Relaxed structures from a DFT study of one Zr atom on free-standing pristine monolayer InSe

They can include metastable forms and reference structures, such as a clean host or a free molecule. Learned potentials proposed many of the starting structures, and made any amorphous part.

A slab (In32Se32Zr), relaxed in r2SCAN+rVV10:
65
Lattice="16.0297 0 0 -8.0149 13.8821 0 0 0 19" pbc="T T F"
Se 2.031 1.229 5.903
Se 14.009 1.228 5.905
Se -3.917 11.52 5.855
Se 3.926 11.52 5.855
Se 6.028 1.2 6.029
Se 10.01 1.2 6.029
Se 0.004 4.64 6.041
Se -2.004 8.088 6.015
Se 2.012 8.087 6.015
Se 0.005 11.558 5.972
Se 8.019 11.588 5.962
Se 4.051 4.692 6.079
Se 8.019 4.694 6.073
Se 11.987 4.692 6.078
Se 6.113 8.211 6.255
Se 9.925 8.21 6.255
In -5.912 12.743 7.087
In 5.921 12.741 7.089
In 0.005 2.285 7.218
In -2.006 12.718 7.222
In 2.015 12.718 7.222
In 3.994 2.338 7.257
In 12.044 2.338 7.256
In 8.019 2.372 7.319
In -1.998 5.803 7.321
In 2.006 5.803 7.321
In -3.964 9.304 7.315
In 0.004 9.254 7.274
In 3.972 9.304 7.315
In 6.043 5.844 7.402
In 9.995 5.844 7.402
In 8.02 9.5 7.652
In -5.983 12.432 9.837
In 5.99 12.427 9.839
In 0.006 2.302 10.015
In -1.987 12.714 10.005
In 1.994 12.715 10.005
In 4.051 2.304 10.057
In 11.985 2.306 10.056
In 8.019 2.379 10.107
In -2 5.772 10.104
In 2.007 5.772 10.105
In 0.004 9.235 10.067
In -3.961 9.257 10.106
In 3.968 9.256 10.107
In 6.048 5.868 10.182
In 9.99 5.869 10.182
In 8.018 9.902 10.557
Se 6.021 1.137 11.332
Se 10.016 1.137 11.332
Se -3.952 11.597 11.323
Se 0.003 11.57 11.303
Se 3.957 11.596 11.324
Se 1.95 1.036 11.367
Se 14.088 1.033 11.36
Se 0.003 4.56 11.356
Se 4.006 4.596 11.374
Se 12.031 4.597 11.374
Se -1.972 8.074 11.385
Se 1.979 8.074 11.385
Se 6.013 8.214 11.391
Se 10.024 8.215 11.391
Se 8.019 4.651 11.46
Zr 8.02 13.021 11.796
Se 8.022 11.008 13.145

A slab (In32Se32Zr, net moment 2 μB), relaxed in r2SCAN+rVV10:
65
Lattice="16.0297 0 0 -8.0149 13.8821 0 0 0 19" pbc="T T F"
Se 2.039 1.178 5.979
Se 13.988 1.178 5.978
Se -0.002 4.694 6.008
Se -3.951 11.535 6.007
Se 3.948 11.535 6.008
Se 8.013 11.527 5.979
Se 6.018 1.162 6.113
Se 10.009 1.162 6.113
Se 4.015 4.633 6.112
Se 8.013 4.628 6.114
Se 12.012 4.632 6.112
Se -2.004 8.099 6.079
Se 2.001 8.099 6.079
Se 6.01 8.088 6.112
Se 10.017 8.088 6.112
Se -0.002 11.568 6.079
In -0.002 2.336 7.187
In -5.993 12.714 7.186
In 5.99 12.714 7.187
In -1.996 5.79 7.349
In 1.992 5.79 7.349
In -3.999 9.261 7.349
In 3.996 9.261 7.349
In -2.005 12.714 7.349
In 2.002 12.714 7.349
In 3.989 2.305 7.357
In 8.013 2.32 7.394
In 12.038 2.305 7.357
In 6.015 5.782 7.393
In 10.012 5.781 7.393
In -0.002 9.255 7.352
In 8.013 9.274 7.356
In -0.003 2.38 9.993
In -5.954 12.694 9.992
In 5.951 12.694 9.992
In -2.001 5.794 10.142
In 1.997 5.794 10.142
In -3.998 9.255 10.142
In -0.001 9.255 10.143
In 3.995 9.255 10.142
In -2 12.716 10.142
In 1.996 12.717 10.142
In 4.04 2.333 10.174
In 8.013 2.322 10.183
In 11.988 2.333 10.174
In 6.016 5.781 10.183
In 10.011 5.781 10.183
In 8.013 9.215 10.173
Se 1.9 1.099 11.382
Se 6.009 1.141 11.447
Se 10.018 1.142 11.447
Se 14.127 1.098 11.384
Se -0.002 4.611 11.409
Se 3.992 4.635 11.447
Se 12.034 4.636 11.447
Se -2.003 8.1 11.427
Se 2.001 8.099 11.427
Se 5.996 8.106 11.447
Se 10.031 8.106 11.446
Se -4.024 11.578 11.41
Se -0.002 11.567 11.427
Se 4.021 11.577 11.41
Se 8.013 11.686 11.379
Se 8.013 4.628 11.474
Zr 8.014 13.879 13.022

A slab (In32Se32Zr), relaxed in r2SCAN+rVV10:
65
Lattice="16.0297 0 0 -8.0149 13.8821 0 0 0 19" pbc="T T F"
Se 2.208 1.038 6.363
Se 13.818 1.038 6.362
Se -0.002 4.866 6.362
Se 8.013 4.637 6.809
Se 6.017 8.094 6.81
Se 10.009 8.094 6.81
Se -0.002 11.569 6.796
Se 6.002 1.163 6.897
Se 10.024 1.163 6.897
Se 3.977 4.611 6.911
Se 12.049 4.611 6.912
Se -2.007 8.089 6.897
Se 2.004 8.089 6.897
Se -4.018 11.572 6.897
Se 4.015 11.572 6.898
Se 8.013 11.602 6.912
In -0.002 2.314 7.093
In 3.873 2.238 8.061
In 12.154 2.237 8.061
In 8.013 2.347 8.125
In -1.872 5.708 8.061
In 1.869 5.708 8.061
In 6.024 5.793 8.111
In 10.003 5.793 8.111
In -4.038 9.239 8.126
In 4.034 9.239 8.126
In 8.013 9.239 8.112
In -0.002 9.29 8.13
In -1.976 12.709 8.13
In 1.972 12.709 8.13
In -6.013 12.88 8.061
In 6.009 12.88 8.062
In -0.002 2.312 9.757
In 3.877 2.246 10.892
In 12.151 2.246 10.892
In 8.014 2.34 10.889
In -1.882 5.707 10.892
In 1.879 5.707 10.892
In 6.024 5.793 10.895
In 10.002 5.793 10.895
In -4.032 9.242 10.89
In 4.028 9.242 10.89
In 8.013 9.237 10.896
In -0.001 9.284 10.912
In -1.98 12.711 10.911
In 1.977 12.711 10.912
In -6.019 12.871 10.892
In 6.016 12.872 10.893
Se 5.998 1.179 12.116
Se 10.029 1.179 12.116
Se 3.966 4.605 12.075
Se 12.06 4.605 12.075
Se -2.018 8.077 12.116
Se 2.015 8.077 12.116
Se -4.034 11.568 12.116
Se 4.031 11.569 12.116
Se 8.013 11.614 12.075
Se 8.013 4.637 12.197
Se 6.017 8.093 12.197
Se 10.009 8.093 12.197
Se -0.002 11.569 12.237
Zr 0.001 2.314 12.429
Se 2.275 0.999 12.636
Se 13.753 1 12.638
Se -0.002 4.941 12.633

A slab (In32Se32Zr, net moment 2 μB), relaxed in r2SCAN+rVV10:
65
Lattice="16.0297 0 0 -8.0149 13.8821 0 0 0 19" pbc="T T F"
Se 2.002 1.08 5.981
Se 6.065 1.089 6.011
Se 13.966 1.088 6.009
Se -0.039 4.615 5.979
Se 4.041 4.615 5.98
Se 2.002 8.132 6.005
Se 10.016 1.122 6.081
Se 8.021 4.598 6.114
Se 12.012 4.597 6.113
Se -2.015 8.068 6.113
Se 6.018 8.068 6.113
Se 10.017 8.062 6.116
Se -4.009 11.524 6.114
Se -0.002 11.535 6.08
Se 4.005 11.535 6.081
Se 8.013 11.524 6.114
In -0.022 2.269 7.187
In 4.024 2.269 7.19
In 2.001 5.775 7.184
In 0.008 9.226 7.349
In 3.996 9.226 7.35
In 8.012 2.268 7.351
In 12.02 2.267 7.35
In -1.99 5.74 7.359
In 5.993 5.74 7.358
In 10.017 5.754 7.396
In -4.014 9.217 7.395
In 8.019 9.216 7.395
In -6.013 12.71 7.357
In -1.996 12.697 7.352
In 2.001 12.691 7.353
In 5.999 12.696 7.351
In -0.06 2.245 9.992
In 4.065 2.245 9.997
In 2.003 5.816 9.988
In 8.019 2.27 10.145
In 12.015 2.269 10.143
In 0.004 9.229 10.142
In 4 9.228 10.142
In -1.995 12.689 10.145
In 2.002 12.69 10.144
In 5.999 12.689 10.143
In -2.036 5.767 10.176
In 6.045 5.769 10.176
In 10.018 5.755 10.185
In -4.015 9.215 10.185
In 8.02 9.215 10.184
In -6.012 12.645 10.175
Se 5.995 1.13 11.414
Se 10.018 1.119 11.429
Se 14.04 1.129 11.41
Se 2.002 1.235 11.378
Se 0.104 4.532 11.383
Se 3.903 4.535 11.382
Se 12.023 4.576 11.448
Se 2.003 8.044 11.41
Se -1.99 8.069 11.448
Se 5.995 8.071 11.448
Se 0.001 11.533 11.429
Se 4.004 11.534 11.428
Se 7.999 11.54 11.449
Se 8.013 4.577 11.45
Se 10.017 8.063 11.476
Se -3.995 11.54 11.45
Zr 2.005 3.43 13.021

A slab (In32Se32Zr), relaxed in r2SCAN+rVV10:
65
Lattice="16.0297 0 0 -8.0149 13.8821 0 0 0 19" pbc="T T F"
Se 13.912 1.273 6.488
Se 8.057 11.413 6.488
Se 2.067 1.194 6.654
Se 6.019 1.15 6.935
Se 4.004 4.639 6.935
Se 8.003 4.622 6.924
Se 12.007 4.654 6.932
Se 10.033 8.074 6.932
Se 9.986 1.136 6.955
Se -0.001 4.558 7.036
Se -1.988 8.109 6.953
Se 2.009 8.122 6.988
Se 5.976 8.082 6.956
Se -4.069 11.605 7.036
Se 0.022 11.562 6.988
Se 4.119 11.634 7.054
In -0.071 2.032 8.026
In -6.292 12.806 8.026
In 6.354 12.924 7.971
In 3.948 2.28 8.126
In 12.091 2.272 8.081
In 8.012 9.337 8.082
In 8.003 2.322 8.221
In -2.01 5.778 8.202
In 2.003 5.777 8.213
In 6.012 5.772 8.221
In 9.999 5.774 8.215
In -4.017 9.255 8.202
In 4.027 9.299 8.245
In -2.012 12.73 8.213
In 2.051 12.722 8.245
In -0.003 9.254 8.259
Zr 7.898 13.815 10.389
In 3.96 2.287 10.925
In 12.074 2.276 10.892
In 8.008 9.32 10.893
In 8.005 2.329 11.005
In -0.031 2.703 10.992
In -2.06 5.84 10.986
In 2.043 5.833 10.993
In 6.018 5.771 11.005
In 9.989 5.768 10.995
In -3.988 9.18 10.986
In 3.956 9.204 11.035
In -5.69 12.505 10.991
In 5.548 12.457 11.046
In -1.942 12.736 10.993
In 1.933 12.708 11.035
In -0.017 9.246 11.051
Se 1.927 1.114 12.169
Se 10.051 1.176 12.231
Se 14.073 1.162 12.226
Se 12.012 4.582 12.223
Se 6.043 8.118 12.231
Se 9.974 8.113 12.223
Se 8.044 11.608 12.228
Se 5.971 1.171 12.251
Se 3.998 4.588 12.251
Se 8.006 4.623 12.31
Se -2.02 8.089 12.341
Se 1.981 8.079 12.346
Se -0.028 11.56 12.346
Se -0.008 4.829 12.362
Se -3.837 11.463 12.363
Se 3.745 11.418 12.512

A slab (In32Se32Zr), relaxed in r2SCAN+rVV10:
65
Lattice="16.0297 0 0 -8.0149 13.8821 0 0 0 19" pbc="T T F"
Se 8.07 11.156 6.104
Se 10.175 7.91 6.845
Se 2.143 1.278 6.878
Se 5.911 7.977 6.917
Se 3.865 11.45 6.872
Se 12.127 4.499 7.045
Se 8.091 4.552 7.016
Se -2.005 8.09 7.039
Se 1.94 8.071 7.001
Se 10.144 1.089 7.134
Se 6.081 1.166 7.089
Se 0.022 4.649 7.11
Se 4.03 4.565 7.093
Se -0.039 11.579 7.107
Se -4.163 11.65 7.103
Se 14.284 0.986 7.763
In 8.098 9.177 7.819
In 6.257 11.978 7.87
In -6.51 12.708 7.967
In 3.962 9.195 8.243
In -4.054 9.276 8.224
In 6.075 5.725 8.268
In 10.107 5.701 8.277
In 2.064 5.809 8.326
In -0.024 9.248 8.332
In -2.09 12.73 8.332
In 4.056 2.249 8.396
In 8.106 2.276 8.355
In 0.402 2.442 8.424
In -2.012 5.793 8.356
In 2.042 12.651 8.389
In 12.054 2.294 8.486
Zr 7.396 13.619 9.954
In 7.976 9.334 10.629
In 5.041 12.549 10.943
In 6.101 5.826 11.035
In -4.113 9.362 11
In 8.137 2.332 11.142
In 10.058 5.83 11.07
In -2.033 5.852 11.139
In 2.052 5.857 11.102
In 3.912 9.207 11.059
In -0.079 9.265 11.12
In -2.108 12.802 11.105
In 4.112 2.408 11.22
In 12.122 2.383 11.24
In 1.798 12.664 11.204
In -6.032 13.268 11.227
In 0.421 2.522 11.323
Se 7.661 11.661 11.823
Se 6.089 8.209 12.14
Se 14.333 1.219 12.154
Se 9.867 8.225 12.176
Se -4.199 11.698 12.282
Se 10.117 1.115 12.443
Se 6.13 1.201 12.421
Se 8.078 4.67 12.367
Se 0.03 4.837 12.448
Se 4.104 4.778 12.374
Se 1.94 8.117 12.403
Se -2.142 8.192 12.356
Se -0.217 11.554 12.446
Se 12.026 4.713 12.472
Se 3.611 11.327 12.655
Se 2.282 1.555 12.896

A slab (In32Se32Zr), relaxed in r2SCAN+rVV10:
65
Lattice="16.0297 0 0 -8.0149 13.8821 0 0 0 19" pbc="T T F"
Se 2.386 1.372 6.407
Se 3.589 11.319 6.537
Se 12.02 4.701 6.719
Se 10.07 1.105 6.772
Se 6.126 1.213 6.82
Se 8.069 4.691 6.836
Se 1.92 8.048 6.828
Se -2.09 8.118 6.849
Se -0.167 11.533 6.785
Se 14.219 1.232 6.908
Se 0.062 4.622 6.872
Se 4.106 4.727 6.853
Se 6.003 8.2 6.907
Se 9.943 8.201 6.86
Se -4.14 11.656 6.935
Se 7.741 11.759 7.396
In 0.401 2.24 7.96
In 12.083 2.377 7.955
In 1.841 12.661 8.047
In 5.133 12.779 8.005
In -5.988 13.163 8.005
In 4.138 2.397 8.08
In 8.133 2.356 8.075
In -2.004 5.766 8.064
In 2.049 5.785 8.128
In 6.089 5.864 8.141
In 10.068 5.856 8.097
In -0.065 9.236 8.104
In 3.894 9.226 8.128
In -2.051 12.795 8.103
In -4.078 9.297 8.156
In 7.975 9.264 8.286
Zr 7.45 13.556 9.499
In 12.01 2.277 10.712
In -2.005 5.705 10.842
In 8.122 2.343 10.857
In 4.143 2.389 10.919
In 2.04 5.712 10.895
In 10.104 5.793 10.902
In 6.105 5.868 10.923
In -0.05 9.21 10.894
In -4.025 9.268 10.935
In 1.921 12.644 10.87
In -1.984 12.767 10.871
In 0.39 2.118 10.993
In 3.869 9.149 10.952
In 8.098 9.276 11.043
In 5.618 11.939 10.994
In -5.878 13.114 11.041
Se 14.055 0.827 11.6
Se 10.102 1.102 12.091
Se 6.146 1.195 12.145
Se 0.009 4.473 12.062
Se 12.073 4.512 12.139
Se -2.032 8.016 12.15
Se -3.984 11.628 12.127
Se 8.174 11.697 12.092
Se 8.095 4.645 12.163
Se 4.112 4.702 12.179
Se 1.887 7.975 12.214
Se 5.99 8.17 12.226
Se -0.088 11.524 12.17
Se 10.08 8.061 12.279
Se 3.58 11.334 12.462
Se 2.379 1.387 12.593

A slab (In32Se32Zr), relaxed in r2SCAN+rVV10:
65
Lattice="16.0297 0 0 -8.0149 13.8821 0 0 0 19" pbc="T T F"
Se 13.662 1.029 6.451
Se 7.721 11.319 6.452
Se 9.93 1.127 6.845
Se 5.939 8.037 6.844
Se 3.763 11.428 6.781
Se 11.994 4.636 6.909
Se 10.011 8.071 6.908
Se 6.075 1.139 7.043
Se 2.385 1.381 6.989
Se -0.092 4.493 6.967
Se 7.984 4.611 6.955
Se 4.025 4.693 7.044
Se 1.885 7.946 6.982
Se -2.064 8.065 6.99
Se -0.191 11.543 6.982
Se -4.171 11.56 6.967
In 5.856 12.638 7.837
In -0.399 1.969 7.892
In -6.51 12.556 7.892
In 11.952 2.26 8.063
In 3.919 9.165 8.136
In 7.932 9.222 8.061
In 1.881 12.694 8.136
In -2.031 5.732 8.235
In 9.996 5.772 8.198
In -0.057 9.223 8.24
In -4.067 9.26 8.235
In 8.077 2.315 8.264
In 1.887 5.635 8.313
In 6.043 5.839 8.265
In -2.191 12.701 8.313
In 4.313 2.49 8.383
Zr 1.732 1.004 9.444
In 6.196 12.833 10.631
In 12.096 2.322 10.859
In 4.072 9.311 10.91
In 8.059 9.316 10.858
In 2.085 12.754 10.91
In 8.1 2.336 11.043
In -1.97 5.83 11.03
In 6.073 5.849 11.044
In 10.036 5.795 10.978
In -3.952 9.263 11.03
In 0.046 9.281 11.023
In 0.13 2.762 11.075
In 2.004 5.851 11.102
In -5.553 12.62 11.07
In -1.944 12.692 11.103
In 4.12 2.379 11.221
Se 14.159 1.209 12.028
Se 4.209 11.685 12.034
Se 8.131 11.662 12.022
Se 10.144 1.166 12.219
Se 12.041 4.599 12.209
Se 10.003 8.13 12.209
Se 6.082 8.204 12.219
Se 8.059 4.653 12.311
Se -1.966 8.121 12.309
Se 2.1 8.204 12.285
Se 0.141 11.598 12.285
Se 2.082 1.203 12.365
Se 6.134 1.151 12.362
Se 4.064 4.738 12.362
Se -0.009 4.889 12.549
Se -3.786 11.433 12.548

A slab (In32Se32Zr), relaxed in r2SCAN+rVV10:
65
Lattice="16.0297 0 0 -8.0149 13.8821 0 0 0 19" pbc="T T F"
Se 2.391 1.315 6.102
Se 6.256 1.114 6.842
Se 0.033 4.807 6.872
Se 4.065 4.775 6.914
Se 7.982 11.389 6.883
Se 10.185 1.127 7.044
Se 8.121 4.598 7.014
Se 1.997 8.165 7
Se 0.009 11.571 7.039
Se 12.145 4.55 7.132
Se 10.047 8.033 7.09
Se -2.031 8.124 7.107
Se 6.079 8.11 7.092
Se 4.002 11.537 7.109
Se -4.152 11.659 7.102
Se 14.305 1.018 7.764
In 4.12 2.281 7.815
In 0.773 2.471 7.869
In -6.239 13.165 7.966
In 2.035 5.852 8.242
In -2.043 12.753 8.223
In 8.133 2.277 8.275
In 6.097 5.759 8.266
In 4.017 9.189 8.326
In -4.053 9.325 8.333
In -0.004 9.277 8.331
In 10.099 5.723 8.354
In -1.919 5.785 8.387
In 8.097 9.245 8.397
In 6.101 12.312 8.427
In 1.994 12.726 8.356
In 12.057 2.294 8.486
Zr -0.077 0.664 9.954
In 3.922 2.305 10.626
In -0.33 3.238 10.943
In 6.022 5.684 11.033
In -2.148 12.76 11
In 7.997 2.254 11.068
In 10.066 5.667 11.14
In 1.998 5.887 11.057
In 3.97 9.174 11.102
In -4.124 9.303 11.106
In -0.046 9.314 11.119
In 1.932 12.713 11.139
In 12.014 2.19 11.24
In -2.05 5.987 11.202
In 7.986 9.116 11.222
In -6.488 12.465 11.226
In 6.041 12.254 11.326
Se 1.751 1.413 11.822
Se 3.953 4.501 12.137
Se 14.13 0.859 12.156
Se 5.827 1.222 12.174
Se -4.212 11.665 12.284
Se 8.012 4.549 12.365
Se 12.109 4.56 12.442
Se 5.93 7.936 12.374
Se 10.041 7.969 12.422
Se 1.957 8.139 12.401
Se -2.097 8.287 12.445
Se -0.149 11.636 12.355
Se 9.947 1.108 12.472
Se 3.841 11.434 12.452
Se 0.013 5.087 12.655
Se 7.81 11.128 12.898

A slab (In32Se32Zr, net moment 2 μB), relaxed in r2SCAN+rVV10:
65
Lattice="16.0297 0 0 -8.0149 13.8821 0 0 0 19" pbc="T T F"
Se 13.961 1.146 5.904
Se 0.006 4.731 5.855
Se -3.915 11.523 5.854
Se 7.971 11.519 5.903
Se 1.995 1.153 5.961
Se 11.986 4.622 6.029
Se -1.988 8.108 5.972
Se 2.022 8.105 6.014
Se 9.995 8.07 6.029
Se 0.014 11.583 6.014
Se 4.004 11.568 6.04
Se 9.95 1.165 6.078
Se 7.964 4.599 6.073
Se 5.983 8.037 6.078
Se 5.872 1.191 6.254
Se 3.966 4.492 6.254
In -0.053 2.393 7.087
In -5.971 12.641 7.087
In -1.987 5.788 7.221
In -3.997 9.27 7.221
In 6.043 12.745 7.217
In 12.017 2.292 7.256
In 1.949 5.799 7.314
In 9.975 5.76 7.318
In 0.009 9.261 7.274
In 3.998 9.253 7.32
In 7.992 9.264 7.256
In -2.019 12.673 7.314
In 1.996 12.72 7.32
In 7.956 2.313 7.401
In 5.98 5.736 7.401
In 3.802 2.196 7.652
In 0.253 2.49 9.837
In -5.734 12.857 9.836
In -1.994 5.808 10.005
In -3.983 9.254 10.004
In 6.028 12.736 10.014
In 12.016 2.36 10.056
In 1.988 5.827 10.106
In 9.969 5.757 10.107
In 8.051 9.229 10.056
In 0.024 9.27 10.066
In 4.025 9.267 10.104
In -1.976 12.693 10.106
In 2.022 12.737 10.103
In 7.932 2.305 10.182
In 5.961 5.719 10.182
In 3.454 1.996 10.558
Se 12.044 4.649 11.332
Se -0.044 4.666 11.323
Se -1.997 8.103 11.303
Se 10.046 8.108 11.332
Se -3.998 11.514 11.323
Se 5.919 1.102 11.391
Se 10.055 1.173 11.373
Se 14.169 1.174 11.361
Se 3.913 4.576 11.391
Se 2.018 8.14 11.384
Se 6.043 8.123 11.373
Se 0.042 11.562 11.384
Se 4.073 11.608 11.355
Se 8.099 11.685 11.363
Se 8.002 4.621 11.46
Zr 0.752 0.435 11.795
Se 2.495 1.44 13.146

A slab (In32Se32Zr, net moment 2 μB), relaxed in r2SCAN+rVV10:
65
Lattice="16.0297 0 0 -8.0149 13.8821 0 0 0 19" pbc="T T F"
Se 2.085 1.143 5.9
Se 0.009 4.727 5.855
Se 3.93 11.519 5.854
Se 8.074 11.516 5.905
Se 14.051 1.149 5.957
Se 4.06 4.62 6.028
Se -2.006 8.102 6.014
Se 2.003 8.105 5.971
Se 6.05 8.067 6.028
Se -3.988 11.564 6.039
Se 0.001 11.58 6.013
Se 6.095 1.161 6.077
Se 8.081 4.596 6.072
Se 10.062 8.033 6.077
Se 12.079 4.489 6.25
Se 10.174 1.187 6.253
In 0.07 2.387 7.085
In 5.985 12.639 7.085
In 2.002 5.785 7.22
In 4.013 9.266 7.221
In -6.026 12.744 7.216
In 4.027 2.288 7.254
In -1.935 5.796 7.312
In 6.071 5.757 7.318
In -3.983 9.249 7.319
In 0.007 9.258 7.274
In 8.053 9.259 7.256
In -1.981 12.716 7.319
In 2.034 12.669 7.314
In 8.09 2.309 7.4
In 10.066 5.731 7.4
In 12.245 2.195 7.65
In -0.234 2.489 9.835
In 5.744 12.857 9.834
In 2.009 5.805 10.004
In 3.999 9.251 10.004
In -6.012 12.738 10.012
In 4.028 2.357 10.054
In -1.975 5.823 10.104
In 6.076 5.754 10.106
In 7.995 9.224 10.055
In -4.011 9.264 10.103
In -0.009 9.267 10.066
In -2.007 12.734 10.103
In 1.991 12.689 10.106
In 8.114 2.301 10.181
In 10.084 5.715 10.181
In 12.594 1.992 10.555
Se 4.001 4.645 11.33
Se 0.058 4.664 11.321
Se 2.012 8.1 11.303
Se 5.998 8.104 11.332
Se 4.012 11.51 11.323
Se 10.128 1.099 11.389
Se 1.876 1.172 11.365
Se 5.989 1.171 11.371
Se 12.132 4.572 11.39
Se -2.004 8.136 11.382
Se 10.003 8.119 11.373
Se -4.059 11.606 11.354
Se -0.028 11.559 11.385
Se 7.943 11.685 11.353
Se 8.044 4.618 11.459
Zr 15.291 0.433 11.792
Se 13.552 1.439 13.146

A slab (In32Se32Zr, net moment 2 μB), relaxed in r2SCAN+rVV10:
65
Lattice="16.0297 0 0 -8.0149 13.8821 0 0 0 19" pbc="T T F"
Se 0.075 4.972 6.125
Se 2.19 1.149 6.233
Se -3.847 11.551 6.428
Se 6.15 1.189 6.522
Se 14.142 1.199 6.495
Se 4.098 4.701 6.512
Se -1.936 8.194 6.55
Se 12.065 4.61 6.629
Se 8.061 4.666 6.594
Se 10.043 8.134 6.604
Se 2.153 8.31 6.644
Se 6.012 8.196 6.704
Se 0.195 11.633 6.65
Se 7.98 11.686 6.718
Se 10.138 1.151 6.807
Se 4.367 11.824 7.207
In 0.22 2.605 7.283
In -5.859 12.765 7.608
In 4.058 2.323 7.659
In -1.884 5.827 7.709
In 2.029 5.877 7.67
In -3.956 9.304 7.824
In -1.909 12.75 7.778
In 12.248 2.299 7.922
In 8.074 2.369 7.905
In 6.065 5.834 7.878
In 10.066 5.809 7.877
In 0.059 9.314 7.889
In 8.068 9.346 7.885
In 4.1 9.382 8.095
In 2.11 12.746 8.118
In 6.468 13.205 8.464
In -0.115 2.493 9.995
In 1.917 5.676 10.448
In -5.778 12.603 10.383
In 3.965 2.314 10.45
In -1.973 5.745 10.509
In -4.013 9.229 10.615
In -2.034 12.715 10.56
In 7.991 2.31 10.681
In 10.038 5.721 10.657
In 6.021 5.775 10.669
In -0.053 9.217 10.677
In 8.017 9.197 10.659
In 12.251 2.158 10.762
In 3.838 9.065 10.854
In 1.787 12.642 10.884
Zr 15.27 0.074 11.356
Se 1.822 1.07 11.622
In 5.15 12.212 11.588
Se -0.019 4.479 11.727
Se 5.899 1.15 11.838
Se 3.934 4.578 11.786
Se 12.096 4.575 11.85
Se 1.818 7.832 11.946
Se -2.052 8.004 11.873
Se 10.039 8.048 11.916
Se -3.95 11.541 11.898
Se 8.353 11.533 11.888
Se 10.011 1.17 11.951
Se 8.013 4.619 11.964
Se 6.017 8.081 12.017
Se -0.243 11.498 12.033
Se 3.182 11.033 12.578
Se 13.578 1.092 12.875

A slab (In32Se32Zr, net moment 2 μB), relaxed in r2SCAN+rVV10:
65
Lattice="16.0297 0 0 -8.0149 13.8821 0 0 0 19" pbc="T T F"
Se 2.307 1.06 6.346
Se 8.246 11.343 6.344
Se -3.762 11.42 6.743
Se 6.181 1.107 6.858
Se 4.042 4.633 6.928
Se 10.141 7.964 6.857
Se 6.017 8.054 6.926
Se 0.075 4.502 7.046
Se 8.094 4.574 6.991
Se -1.866 7.936 7.028
Se 2.058 8.059 7
Se 0.204 11.52 7.029
Se 4.148 11.555 7.047
Se 10.129 1.116 7.125
Se 12.106 4.541 7.125
In -5.922 12.667 7.646
Se 14.081 1.117 7.835
In 4.06 2.195 7.962
In 8.137 9.257 7.96
In -3.913 9.176 8.125
In -1.894 12.672 8.126
In 0.582 2.128 8.177
In 6.065 5.746 8.206
In 6.459 12.302 8.177
In 8.063 2.269 8.289
In 2.043 5.742 8.26
In 10.075 5.754 8.288
In 0.069 9.208 8.289
In 4.057 9.231 8.26
In -1.898 5.646 8.395
In 2.17 12.692 8.396
In 11.914 2.369 8.6
Zr 15.426 0.341 10.199
In -5.886 12.646 10.498
In 3.836 2.278 10.763
In 7.954 9.41 10.761
In -4.057 9.273 10.904
In -2.05 12.749 10.904
In 5.99 5.79 10.984
In 7.928 2.319 11.075
In -0.397 3.017 11.099
In 1.959 5.836 11.055
In 9.965 5.847 11.074
In -0.03 9.266 11.075
In 3.935 9.257 11.055
In 5.196 12.707 11.098
In -2.066 5.906 11.192
In 1.861 12.708 11.193
In 11.884 2.387 11.368
Se 1.706 1.07 11.825
Se 7.935 11.859 11.824
Se -4.127 11.631 12.096
Se 5.811 1.169 12.174
Se 3.966 4.538 12.171
Se 6.062 8.168 12.17
Se 9.901 8.255 12.173
Se 7.959 4.653 12.323
Se 1.978 8.106 12.363
Se -2.109 8.246 12.355
Se -0.187 11.575 12.356
Se 9.836 1.138 12.494
Se 13.942 1.198 12.505
Se 11.942 4.785 12.494
Se 0 5.019 12.655
Se 3.662 11.362 12.656

A slab (In32Se32Zr, net moment 2 μB), relaxed in r2SCAN+rVV10:
65
Lattice="16.0297 0 0 -8.0149 13.8821 0 0 0 19" pbc="T T F"
Se 2.482 1.206 6.104
Se 3.594 11.35 6.342
Se 10.09 8.064 6.527
Se 6.185 1.171 6.625
Se 4.101 4.714 6.578
Se 8.079 4.667 6.632
Se -1.995 7.938 6.644
Se 1.879 7.924 6.555
Se 6.02 8.209 6.556
Se -3.817 11.497 6.554
Se -0.02 11.51 6.597
Se 0.013 4.402 6.72
Se 12.053 4.439 6.823
Se 8.219 11.808 6.845
Se 10.151 1.174 6.86
Se 13.929 0.814 7.173
In -5.626 12.995 7.678
In 0.456 2.03 7.777
In 4.137 2.363 7.78
In 3.849 9.114 7.796
In 8.12 9.312 7.76
In 2.014 5.662 7.895
In 10.074 5.801 7.929
In 6.084 5.887 7.857
In -3.967 9.202 7.861
In -0.035 9.188 7.88
In -1.921 12.738 7.898
In 1.91 12.671 7.941
In 8.092 2.376 7.963
In -1.968 5.646 8
In 5.37 11.987 8.047
In 12.07 2.246 8.369
Zr 7.474 13.481 9.048
In 8.009 9.299 10.514
In 3.973 2.395 10.605
In 6.02 5.888 10.644
In -4.008 9.249 10.644
In 3.958 9.331 10.612
In -5.704 13.016 10.578
In 7.992 2.405 10.73
In 1.961 5.713 10.668
In 9.987 5.908 10.722
In -0.023 9.244 10.668
In -1.955 12.772 10.674
In -2.012 5.739 10.776
In 1.925 12.721 10.756
In -0.265 1.891 11.036
In 5.481 13.318 11.13
In 11.994 2.431 11.179
Se 7.991 11.882 11.239
Se 5.966 1.215 11.907
Se -0.011 4.455 11.895
Se 4.047 4.69 11.911
Se 1.989 8.065 11.893
Se 6.011 8.246 11.866
Se -3.981 11.583 11.889
Se 7.984 4.737 11.983
Se -2.015 8.107 11.961
Se 9.956 8.259 11.954
Se -0.059 11.533 11.999
Se 9.861 1.137 12.081
Se 2.177 1.224 12.126
Se 3.829 11.51 12.128
Se 11.933 4.863 12.155
Se 13.693 1.417 12.896
